Computed values

r²SCAN+U run on monoclinic CrAlSm2O6 in P21/c, #14 (remark: 4f moments left out) finished: maximum atomic magnetic moment μ_max = 2.40 μB, magnetisation μ0M = 0.00 T, energy change from FM to the most stable non-FM ordering = -1 meV per magnetic atom
r²SCAN+rVV10 run on cubic Mo3Sb4Te3 in Im-3m, #229 finished: maximum atomic magnetic moment μ_max = 0.30 μB, magnetisation μ0M = 0.05 T, absolute value of the spin polarization at EF = 73 %, energy change from FM to the most stable non-FM ordering = 11 meV per magnetic atom
r²SCAN run on triclinic TcMo2In17SbO36 in P1, #1 (remark: the magnetic order is undecided) finished: maximum atomic magnetic moment μ_max = 1.69 μB, magnetisation μ0M = 0.05 T, energy change from FM to the most stable non-FM ordering = 0.0 meV per magnetic atom
r²SCAN run on Mg8TiHg5Zn2 in Pmm2 finished: maximum atomic magnetic moment μ_max = 1.05 μB, magnetisation μ0M = 0.00 T, absolute value of the spin polarization at EF = 0.00 %, energy change from FM to the most stable non-FM ordering = -28 meV per magnetic atom
r²SCAN run on hexagonal Ni6MnGe6 in P6/mmm, #191 finished: maximum atomic magnetic moment μ_max = 3.79 μB, magnetisation μ0M = 0.00 T, absolute value of the spin polarization at EF = 0.00 %, energy change from FM to the most stable non-FM ordering = -69 meV per magnetic atom
r²SCAN run on Mn2NbGa in Cmcm finished: maximum atomic magnetic moment μ_max = 3.45 μB, magnetisation μ0M = 0.00 T, absolute value of the spin polarization at EF = 0.00 %, energy change from FM to the most stable non-FM ordering = -12 meV per magnetic atom
r²SCAN+rVV10 run on L21 VRu2Ge finished: maximum atomic magnetic moment μ_max = 1.03 μB, magnetisation μ0M = 0.22 T, absolute value of the spin polarization at EF = 98 %, energy change from FM to the most stable non-FM ordering = 4 meV per magnetic atom
r²SCAN+U run on monoclinic Cu8Bi22YGdO48 in C2, #5 (remark: the magnetic order is undecided) finished: maximum atomic magnetic moment μ_max = 6.87 μB, magnetisation μ0M = 0.07 T, energy change from FM to the most stable non-FM ordering = 0.0 meV per magnetic atom
r²SCAN run on Th3MnSi5 in P-62c finished: maximum atomic magnetic moment μ_max = 2.92 μB, magnetisation μ0M = 0.00 T, absolute value of the spin polarization at EF = 0.00 %, energy change from FM to the most stable non-FM ordering = -7 meV per magnetic atom
r²SCAN+U+rVV10 run on rhombohedral Co6Cu5O12 in R3m, #160 finished: maximum atomic magnetic moment μ_max = 1.03 μB, absolute value of the spin polarization at EF = 4 %
r²SCAN run on tetragonal PdIr4RhMn5 in P4/mmm, #123 (remark: the magnetic order is undecided) finished: maximum atomic magnetic moment μ_max = 4.07 μB, magnetisation μ0M = 0.00 T, absolute value of the spin polarization at EF = 0.00 %, energy change from FM to the most stable non-FM ordering = -186 meV per magnetic atom
r²SCAN run on orthorhombic NiY3 in Pnma, #62 finished: maximum atomic magnetic moment μ_max = 0.08 μB, magnetisation μ0M = 0.08 T, absolute value of the spin polarization at EF = 3 %, energy change from FM to the most stable non-FM ordering = 7 meV per magnetic atom